Computed values

Q: What does r2SCAN+rVV10 give for tetragonal-phase (P4mm) PbTiO3(001) with RuO2-terminated SrRuO3(001) top and bottom contacts shorted together (21 cation planes thick, ending in PbO, cubic perovskite SrRuO3 strained to fit the film, abrupt single-domain model, planes counted from the interface that the polarization points away from) (remark: not checked against measurements)?
A: The cation–anion polar displacement along the film normal in cation plane 1 is 0.35 Å, the cation–anion polar displacement along the film normal in cation plane 2 is 0.26 Å, the cation–anion polar displacement along the film normal in cation plane 3 is 0.36 Å, the cation–anion polar displacement along the film normal in cation plane 4 is 0.28 Å, the cation–anion polar displacement along the film normal in cation plane 5 is 0.36 Å and the cation–anion polar displacement along the film normal in cation plane 6 is 0.28 Å.